Calculated properties

tetragonal ordered In0.5Al0.5Bi(101) surface (space group I-42d, No. 122) by r²SCAN -> surface energy γ 0.47 J m⁻²
Tc3Mn4Ga2 (space group P-1), (01-1) surface by r²SCAN -> surface energy γ 1.87 J m⁻²
K4Au8Ga (space group C2/m), (201) surface by r²SCAN -> surface energy γ 0.54 J m⁻²
β-SrSi2(110) surface by r²SCAN -> surface energy γ 0.70 J m⁻²